Computed values

## clean 2×1-reconstructed Si(001) surface, band of the rock of PH2 bonded to Ge (one mode per cell) at the reacting site after the step PH3(g) → PH2* + H* (at the two atoms of one dimer (bare Ge and bare Ge)), 2.4 nm² supercell
rev-vdW-DF2 results
remark: not checked against measurements; the product may have lower forms
infrared intensity per cell for polarization perpendicular to the surface: 2.0 km/mol

## amorphous SiO2 with a surface OH density of 4.1 nm⁻², band of the O-H stretch of hydrogen-bonded OH bonded to Si (the higher in wavenumber of 2 such; one mode per cell) at the reacting site after the step O-H* + SiH3(NiPr2) → O-SiH3* + HNiPr2, 1.5 nm² supercell
rev-vdW-DF2 results
remark: not checked against measurements; one small patch, and a learned potential made the glass; the product may have lower forms
infrared intensity per cell for polarization perpendicular to the surface: 13 km/mol